Calculated properties

amorphous In2O3, 19 non-hydroxyl O atoms (those within 4 Å of the defect) at an O vacancy holding two H (charge +2; as one H on metal and a hydroxyl; the missing O was bonded to 4 In; nearest metals In at 2.1 Å, In at 2.1 Å, In at 2.4 Å, In at 2.6 Å and In at 3.5 Å) by DFT (r2SCAN) (remark: not checked against measurements; a learned potential made the glass; without the cell's charged background, about 0.2 eV higher per unit of positive charge) → mean initial-state O 1s binding-energy shift (relative to the same atoms without the defect) 0.19 eV
amorphous indium-zinc oxide (5:1 In:Zn), 13 O atoms (those within 4 Å of the defect) at an O vacancy (charge +2; the missing O was bonded to 1 In and 2 Zn; nearest metals Zn at 2.0 Å, Zn at 2.1 Å, In at 2.3 Å, Zn at 3.2 Å and In at 3.6 Å) by DFT (r2SCAN) (remark: not checked against measurements; a learned potential made the glass; without the cell's charged background, about 0.2 eV higher per unit of positive charge) → mean initial-state O 1s binding-energy shift (relative to the same atoms without the defect) 0.25 eV
amorphous In-Zn oxide (In:Zn = 1:5), 10 non-hydroxyl O atoms (those within 4 Å of the defect) at interstitial H (charge +1; as a hydroxyl; nearest metals Zn at 2.4 Å, Zn at 2.4 Å, Zn at 2.5 Å, Zn at 2.6 Å and Zn at 2.7 Å) by DFT (r2SCAN) (remark: not checked against measurements; a learned potential made the glass; includes a lasting rearrangement of the glass; without the cell's charged background, about 0.2 eV higher per unit of positive charge) → mean initial-state O 1s binding-energy shift (relative to the same atoms without the defect) -0.09 eV
amorphous phase of InGaZnO₄ (3 K/ps quench), 17 O atoms (those within 4 Å of the defect) at an O vacancy holding two H (charge 0; as two H on metals; the missing O was bonded to 2 In and 2 Zn; nearest metals In at 2.0 Å, Zn at 2.0 Å, Zn at 2.2 Å, In at 2.7 Å and Ga at 3.3 Å) by DFT (r2SCAN) (remark: not checked against measurements; a learned potential made the glass) → mean initial-state O 1s binding-energy shift (relative to the same atoms without the defect) 0.05 eV
amorphous gallium-zinc oxide (5:1 Ga:Zn), 22 O atoms (those within 4 Å of the defect) at an O vacancy with one H 3.9 Å away (charge -1; as H on metal; the missing O was bonded to 2 Ga and 2 Zn; the metals nearest to the vacant site are Ga at 1.4 Å, Ga at 1.7 Å, Ga at 2.1 Å, Ga at 3.0 Å and Ga at 3.6 Å) by DFT (r2SCAN) (remark: not checked against measurements; a learned potential made the glass; metals trap two of the electrons; without the cell's charged background, about 0.2 eV higher per unit of positive charge) → mean initial-state O 1s binding-energy shift (relative to the same atoms without the defect) -0.13 eV
amorphous In-Ga-Zn oxide (In:Ga:Zn = 2:1:2), 12 O atoms (those within 4 Å of the defect) at an O vacancy holding one H (charge +1; as H on metal; the missing O was bonded to 1 In, 1 Ga and 1 Zn; nearest metals Ga at 1.7 Å, In at 2.3 Å, Zn at 2.4 Å, In at 3.3 Å and Zn at 3.3 Å) by DFT (r2SCAN) (remark: not checked against measurements; a learned potential made the glass; without the cell's charged background, about 0.2 eV higher per unit of positive charge) → mean initial-state O 1s binding-energy shift (relative to the same atoms without the defect) 0.01 eV
amorphous Ga-Zn oxide (Ga:Zn = 1:1), 13 O atoms (those within 4 Å of the defect) at interstitial H (charge -1; as H on metal; nearest metals Zn at 1.7 Å, Zn at 1.7 Å, Zn at 3.2 Å, Ga at 3.3 Å and Ga at 3.3 Å) by DFT (r2SCAN) (remark: not checked against measurements; a learned potential made the glass; usually not the lowest form at this charge; without the cell's charged background, about 0.2 eV higher per unit of positive charge) → mean initial-state O 1s binding-energy shift (relative to the same atoms without the defect) -0.14 eV
amorphous indium-zinc oxide (1:2 In:Zn), 14 non-hydroxyl O atoms (those within 4 Å of the defect) at two interstitial H from a split H2 (charge 0; as one H on metal and a hydroxyl; the metals nearest to either H are Zn at 1.6 Å, Zn at 2.4 Å, Zn at 2.4 Å, Zn at 2.5 Å and In at 2.6 Å) by DFT (r2SCAN) (remark: not checked against measurements; a learned potential made the glass) → mean initial-state O 1s binding-energy shift (relative to the same atoms without the defect) 0.00 eV
amorphous In-Ga oxide (In:Ga = 1:5), 108 O atoms, defect-free, quenched sample 4 by DFT (r2SCAN) (remark: not checked against measurements; a learned potential made the glass) → mean initial-state O 1s binding-energy shift (of the 3 bonded to 2 Ga, relative to the mean of all) -0.77 eV, mean initial-state O 1s binding-energy shift (of the 44 bonded to 3 Ga, relative to the mean of all) 0.16 eV, mean initial-state O 1s binding-energy shift (of the 3 bonded to 2 In and 1 Ga, relative to the mean of all) 0.02 eV, mean initial-state O 1s binding-energy shift (of the 6 bonded to 2 In and 2 Ga, relative to the mean of all) 0.02 eV, mean initial-state O 1s binding-energy shift (of the 44 bonded to 1 In and 2 Ga, relative to the mean of all) -0.11 eV, mean initial-state O 1s binding-energy shift (of the 5 bonded to 1 In and 3 Ga, relative to the mean of all) 0.11 eV
amorphous oxide with a metal composition of In:Ga:Zn = 5:1:6, 12 O atoms (those within 4 Å of the defect) at an O vacancy (charge +2; the missing O was bonded to 2 In and 2 Zn; nearest metals In at 2.2 Å, Zn at 2.5 Å, Zn at 2.5 Å, Zn at 2.9 Å and Zn at 3.2 Å) by DFT (r2SCAN) (remark: not checked against measurements; a learned potential made the glass; includes a lasting rearrangement of the glass; without the cell's charged background, about 0.2 eV higher per unit of positive charge) → mean initial-state O 1s binding-energy shift (relative to the same atoms without the defect) 0.14 eV